First-principles data

Formula	Space group	Case	Functional	Mean lateral strain ε_lat [%]
gallium antimonide (GaSb)	R-3m	-2% [0001] uniaxial strain	DFT (r2SCAN)	0.411
2H-zinc selenide	-	+3% [1-100] uniaxial strain	DFT (r2SCAN)	-0.833
Br6 Ge1 Rb1 Sb1	P312	+2% [0001] uniaxial strain	DFT (r2SCAN)	-0.484
ordered Mg₀.₂₅Cd₀.₇₅Se₀.₂₅Te₀.₇₅	P3m1	+0.75% [11-20] uniaxial strain	hybrid DFT (HSE06)	-0.251
Al1 As2 B1	P-4m2	-1.6% [001] uniaxial strain	DFT (r2SCAN)	0.468
ordered ZrS₀.₅Se₀.₅Te	P3m1	-0.5% [11-20] uniaxial strain	r²SCAN+D3(BJ)	0.104
NiSnO3	R-3	-0.75% uniaxial strain along [11-20]	hybrid DFT (HSE06)	0.249
Fe1 Sb1 V1	P6₃/mmc	-3% [1-100] uniaxial strain	DFT-PBEsol	1.166
CsZnTlF4	I4mm	+3% uniaxial strain along [001]	DFT (r2SCAN)	-0.550
aluminum diboride (AlB₂)	P6/mmm	-1% [0001] uniaxial strain	DFT (r2SCAN)	-0.045
Ag4 Cl5 Na1	I4/mmm	+1.5% [001] uniaxial strain	hybrid DFT (HSE06)	-0.530
rutile VO2	P42/mnm	-1% uniaxial strain along [110]	DFT (r2SCAN)	0.144
C1 Ge4 Si5	R3m	-3% [0001] uniaxial strain	DFT (r2SCAN)	0.583
magnesium sulfate (MgSO₄)	I-4	-0.5% [001] uniaxial strain	hybrid DFT (HSE06)	0.240
ordered Sn₀.₂₅Ge₀.₇₅	P3m1	-3% [11-20] uniaxial strain	DFT (r2SCAN)	0.597
In2 La1 O6 Sc1	R-3	-0.8% [11-20] uniaxial strain	DFT (r2SCAN)	0.243
rutile GeO2	P42/mnm	-2% uniaxial strain along [001]	DFT (r2SCAN)	0.682
Mg5Se2Te3	I-4m2	+1.6% uniaxial strain along [001]	DFT (r2SCAN)	-0.626
Al3 As6 Ga4 P1	R3m	+1.5% [0001] uniaxial strain	hybrid DFT (HSE06)	-0.267
C2 Si1 Ti1	R3m	-1% [0001] uniaxial strain	DFT (r2SCAN)	0.215
Co1 Li2 O2 S2 Sr2	I4/mmm	+0.75% [001] uniaxial strain	DFT-PBEsol	-0.147
Ge2 Si3 Sn1	I-4m2	-2.4% [001] uniaxial strain	DFT (r2SCAN)	0.697
Ag1 Cl1 S1 Sr1	P4/nmm	-2.4% [001] uniaxial strain	DFT (r2SCAN)	0.836
ZnCN2	I-42d	-1% uniaxial strain along [110]	DFT (r2SCAN)	0.201